[r²SCAN+rVV10//rev-vdW-DF2] step H2* + O* → OH* + H* on the (10-15) facet of Ru (remark: not checked against measurements): reaction energy at infinite separation of the adsorbed species = -0.32 eV